DFT results

PBEsol on HSE06 geometries run on monoclinic HfO2 in P21/c, Lu on Hf's site next to Si on Hf's site, charge 0, spin 1/2, about C1 symmetry, nucleus: O with 3 Hf at 2.05 to 2.12 Å, 2.72 Å from the atom with the most spin (remark: a lower, rearranged state exists) finished: isotropic hyperfine parameter a for ¹⁷O = -2.62 MHz, ¹⁷O dipolar hyperfine coupling T (A∥ = a_iso + 2T) = -3.65 MHz, ¹⁷O NQCC = -0.50 MHz, site spin magnetisation (Voronoi-cell integration) = 0.022 electrons
PBEsol on HSE06 geometries run on α-alumina, N_O–F_O center, charge -1, spin 1/2, about C1 symmetry, nucleus: O with 4 Al at 1.82 to 2.11 Å, 2.11 Å from the atom with the most spin (remark: this charge is never the stable one) finished: isotropic hyperfine parameter a for ¹⁷O = -84.0 MHz, ¹⁷O dipolar hyperfine coupling T (A∥ = a_iso + 2T) = -3.96 MHz, ¹⁷O NQCC = 2.11 MHz, site spin magnetisation (Voronoi-cell integration) = 0.040 electrons
PBEsol on HSE06 geometries run on monoclinic ZrO2 in P21/c, Ge on Zr's site next to N on O's site, charge 0, spin 1/2, on the O site with 3 Zr at a mean 2.09 Å, about C1 symmetry, nucleus: O with 1 Ge at 2.00 Å and 3 Zr at 2.18 to 2.34 Å, 2.9 Å from the atom with the most spin (remark: this charge is never the stable one) finished: isotropic hyperfine parameter a for ¹⁷O = -2.10 MHz, ¹⁷O dipolar hyperfine coupling T (A∥ = a_iso + 2T) = -3.18 MHz, ¹⁷O NQCC = -3.21 MHz, site spin magnetisation (Voronoi-cell integration) = 0.018 electrons